First-principles data

amorphous Ge16Se57S27 by r2SCAN+rVV10 (remark: a learned potential made the glass) → electronic dielectric constant 5.87, static dielectric constant 7.27
amorphous 51TiO2–49BaO (mol%) by r2SCAN+rVV10 (remark: a learned potential made the glass) → harmonic heat capacity (500 K) 0.488 J/(g K), harmonic heat capacity (600 K) 0.503 J/(g K)